Crystal & Space group & Theory & Result \\
\hline
LiAgCl$_2$ & I$\bar{4}$2d & r²SCAN & effective mass of electrons in the (001) plane 0.46 m_e; electron effective mass m$_e$* along the c direction 0.48 m_e \\
NiHfTeO$_6$ & P$\bar{3}$1c & r2SCAN+U & effective mass of electrons in the (001) plane 0.45 m_e; electron effective mass m$_e$* along the c direction 0.71 m_e \\
(NO)(BrF$_4$) & I4cm & r2SCAN+rVV10 & effective mass of electrons in the (001) plane 2.8 m_e; electron effective mass m$_e$* along the c direction 6.3 m_e \\
PuS2I2 & C2/m & r2SCAN+rVV10 & electron effective mass m$_e$* along the a direction 19 m_e \\